* 4Hb-tantalum(IV) sulfide, Li_{Ta} defect (site 2 of 2), site fraction 1/12: r²SCAN+D3(BJ)-ATM near-Fermi-level density of states (DOS, window half-width ≈ 0.4 eV) 0.450 states/eV per atom
* Hf₅Si₄ [P3̄1m], V_{Hf}× defect (8-fold site), silicon-rich, 54 atoms/cell: WC (remark: doubtful: it includes the strain energy of another functional's geometry) E_f 1.64 eV
* OPdSc₃ [I4/mcm]: HSE near-Fermi-level density of states (DOS, window half-width ≈ 0.2 eV) 0.579 states/eV per atom
* AsHgSb(112̄0) surface [R3m], d_slab = 9.7 Å: GGA-PBEsol E_vac − E_VBM 4.34 eV
* CuNbTe₂(001) surface [P2₁/m], d_slab = 6.9 Å: r²SCAN+SOC γ_surf 0.54 J/m2
* Br₂Cl₄Rb₂V(101) surface [I4/mmm], d_slab = 11.5 Å: GGA-PBEsol computed band gap 0.00 eV
* KZrTe2, (11-20) film, about 8 Å thick (on the ordered crystal's own axes), with Rb for the outermost K: vdW-DF-C09 near-Fermi-level density of states (DOS, window half-width ≈ 0.2 eV) 0.582 states/eV per atom
* Al₂NTi₆ [P3̄m1], Ge_{Al} defect, site fraction 1/6: GGA-PBEsol near-Fermi-level density of states (DOS, window half-width ≈ 0.4 eV) 0.988 states/eV per atom
* HfS₂Te₂W [Cm]: r²SCAN+D3(BJ) computed band gap 0.00 eV
* Fe₄GaHf₅(110) surface [P4/mmm], d_slab = 8.8 Å: PET-OMat-S (machine-learned potential) γ_surf 1.88 J/m2
* ordered IrIn₀.₂Ga₀.₈ [P4/mmm]: HSE (remark: doubtful: it includes the strain energy of another functional's geometry) formation energy -0.52 eV atom⁻¹
* Ca₃Ge₄Ir₂ [C2/m]: vdW-DF3-opt2 near-Fermi-level density of states (DOS, window half-width ≈ 0.2 eV) 0.428 states/eV per atom
* MgMnCu2S4 [I-42m], (100) surface, 13.3 Å film: GGA-PBEsol near-Fermi-level density of states (DOS, window half-width ≈ 0.2 eV) 0.283 states/eV per atom, near-EF spin polarization 98.09 %, largest atomic spin magnetic moment 3.460 μB
* AgBa₂Sb₄Zn₃ [C222]: optB88-vdW near-Fermi-level density of states (DOS, window half-width ≈ 0.4 eV) 0.249 states/eV per atom
* CuInSi2O6 [R3], B substituting for Si (site 1 of 2), 1 in 8: r²SCAN total spin magnetic moment of the cell 1 μB, largest atomic spin magnetic moment 0.332 μB
* S₃SeSnZn₂ [Cm]: HSEsol computed band gap 1.93 eV
* MnPPd(100) surface [P4/nmm], d_slab = 5.4 Å: GGA-PBEsol γ_surf 1.78 J/m2
* Sr3Ag9Zn2 [Immm]: DFT-LDA (remark: doubtful: it includes the strain energy of another functional's geometry) formation energy -0.16 eV atom⁻¹
* BaCo₂N₂, (101) slab, ~8 Å thick, indexed on the ordered crystal's axes, outermost Co replaced by Fe: GGA-PBEsol magnetic moment 0.11 μB per atom
* Ag₂Se₂SnTe(010) surface [Cmc2₁], d_slab = 7.5 Å: HISS computed direct gap Eg,dir 1.872 eV
* AsNiZn [F4̄3m], Ni_{As}× defect, periodic cell with 24 atoms: HSE near-Fermi-level density of states (DOS, window half-width ≈ 0.4 eV) 0.374 states/eV per atom
* ordered In₀.₄Al₀.₆P [C2], Sn_{In} defect, site fraction 1/6: GGA-PBEsol computed largest eigenvalue gap in the neighborhood of the Fermi level 1.461 eV, computed energy gap between occupied and unoccupied states 0.000 eV
* InN₃Sc₄ [P6₃/mmc], Scᵢ× defect, periodic cell with 48 atoms: r²SCAN near-Fermi-level density of states (DOS, window half-width ≈ 0.4 eV) 0.279 states/eV per atom
* AgW(100) surface [Cmme], d_slab = 6.3 Å: HSE computed band gap 0.00 eV